{"formula": "tetragonal dizinc stannate", "sg": "P4_122", "case": "Ag_Zn, 4a site, CN = 6 (O), d_avg = 2.13 Å", "xc": "r²SCAN", "remark": "this charge state isn't settled", "nearest-neighbor Ag-O distance (charge state -1) [Å]": 2.29, "distance of the Ag atom from the lattice site, charge -1 [Å]": 0.15}
{"formula": "cubic red copper oxide", "sg": "Pn-3m", "case": "Ag_i", "xc": "DD-RSH-CAM", "remark": "this charge state isn't settled", "nearest-neighbor Ag-O distance (charge state +1) [Å]": 2.28, "nearest-neighbor Ag-Cu distance (charge state 0) [Å]": 2.44}
{"formula": "yttrium aluminum garnet (Y3Al5O12)", "case": "Ag_Y", "xc": "DD-RSH-CAM", "nearest-neighbor Ag-O distance (charge state +2) [Å]": 2.10, "distance of the Ag atom from the lattice site, charge +2 [Å]": 0.41, "nearest-neighbor Ag-O distance (charge state +1) [Å]": 2.15, "distance of the Ag atom from the lattice site, charge +1 [Å]": 0.28, "nearest-neighbor Ag-O distance (charge state 0) [Å]": 2.11, "distance of the Ag atom from the lattice site, charge 0 [Å]": 0.32}